First-principles data

With r2SCAN, we obtain for the arsenic dangling bond backed by one indium and two gallium atoms in the vicinity of the Al2O3/In0.5Ga0.5As(110) interface (1.1 Å into the In0.5Ga0.5As from interface 2, the lower (110) face of In0.5Ga0.5As against Al2O3, total charge 0, reaction: As-H → bare As + H on a nearby anion) (remark: one path at one site in one model; an end point may not be fully relaxed; the path dips below its start; not checked against measurements) a reaction energy of 0.17 eV.
Calculations on a vacant O site near the interface of SiO2 on the (001) surface of Si0.5Ge0.5 strained to Si (0.1 Å into the amorphous SiO2 from interface 1, total charge +1, reaction: among the atoms of Si-H-Si, a step that breaks Si-H and forms Si-Si and O-H) with HSE06 (remark: one path at one site in one model; not checked against measurements) yield a reaction energy of 0.75 eV.
Calculations on a Ga dangling bond back-bonded to three N atoms near the interface of SiO2 on the polar faces of Al0.25Ga0.75N (0.6 Å into the Al0.25Ga0.75N from interface 1, the metal face, (0001), of Al0.25Ga0.75N against SiO2, total charge 0, reaction: among the atoms of Ga• + HCl, a step that breaks Ga-Cl, Ga-H, Ga-O and Cl-H and forms Al-Cl and O-H) with HSE06 (remark: one path at one site in one model; not checked against measurements) yield a reaction energy of -1.00 eV.
Calculations on a Si dangling bond (backed by two Si and one Ge, a model of the Pb1 centre) near the interface of SiO2 on Si0.75Ge0.25(001) strained to Si (1.0 Å into the Si0.75Ge0.25 from interface 1, total charge 0, reaction: Si-F + H2O → Si-OH + HF) with HSE06 (remark: one path at one site in one model; not checked against measurements) yield a reaction energy of 0.35 eV.